Computed values

With r2SCAN-D4//ωB97X-D3(BJ), we obtain for the gas-phase electron-impact dissociative ionization ZrF(OH)3 + e⁻ → OH⁺ + ZrF(OH)2 + 2e⁻ (remark: not checked against measurements) a thermochemical threshold Eth(0 K) of 18.29 eV.
Calculations on the B step (close-packed, with a triangular microfacet) on the (111) surface of NiSi2 (fluorite structure, unreconstructed, terrace ending in a whole Si-Ni-Si layer, one layer high, from the vicinal (221) surface with terraces 11.0 Å wide, lowest-energy edge termination in PBEsol at midway chemical potentials, whose least coordinated atom is Ni with 6 neighbours, stoichiometric) with PBEsol (remark: such dipoles came out smaller than the few measured ones) yield a dipole moment per step-edge period μ_step (positive for a work function decrease) of -0.152 D.
With rev-vdW-DF2, we obtain for N2H4 on N/Ti-terminated TiN(100) (remark: this method missed its lab check) an Ead (negative = bound) of -1.09 eV and a reaction energy of formation from gaseous NH3 and gaseous H2 of 0.81 eV.
Calculations on gaseous CoMe(CO)2⁺ (doublet, cation of: dicarbonyl(methyl)cobalt) with r2SCAN-D4//ωB97X-D3(BJ) (remark: a ground state's spin is unsure) yield an E_elec(S = 3/2) − E_elec(S = 1/2) of 0.34 eV.
With PBEsol, we obtain for polar orthorhombic (Pca21) HfO2 with Y on 6.25% of the cation sites and compensating vacancies on 1.56% of the O sites ((111) film at -3% biaxial strain, one quasi-random Hf30Y2O63 cell, single domain, axis 1 the long one and 3 along the polarization as counted from fluorite) (remark: not checked against measurements) a C11 of 422 GPa, a C22 of 401 GPa, a C33 of 390 GPa, a C23 of 143 GPa, a C13 of 153 GPa and a C12 of 188 GPa.
Calculations on F-43m GaAs containing 6.9×10²⁰ cm⁻³ of Te_As defects (3.12% of As sites) (periodic dopants in the neutral charge state, lattice vectors of the r2SCAN-relaxed undoped host, spin-orbit effects omitted) with TASK on r2SCAN geometries (remark: not checked against measurements) yield an impurity scattering potential for electrons (rms matrix element times cell volume) at q = 0.96 Å⁻¹ and 0.42 eV from the conduction band edge of 33 eV Å³.
With r2SCAN + spin-orbit coupling + Boltzmann transport with a constant mean free path, we obtain for Pd5InAs [P4/mmm] (relaxed using the r2SCAN functional) (remark: not checked against measurements) a three-axis-averaged transverse orbital Δρ/ρ(0) at Bℓ = 100 T nm (ℓ the mean free path) of 1.3 %, a three-axis-averaged transverse orbital Δρ/ρ(0) at Bℓ = 1000 T nm (ℓ the mean free path) of 41 %, a three-axis-averaged longitudinal orbital magnetoresistance at Bλ = 100 T·nm of 0.29 % and a three-axis-averaged longitudinal orbital magnetoresistance at Bλ = 1000 T·nm of 11 %.
Calculations on α-Al2O3(0001) (hydroxylated, 15.3 μ-OH nm⁻²) (surface unit cell of 1.37 nm²) with HSE06//r2SCAN+rVV10 yield a valence band maximum of the slab relative to vacuum of -6.32 eV and a slab EC relative to the vacuum level of -0.63 eV.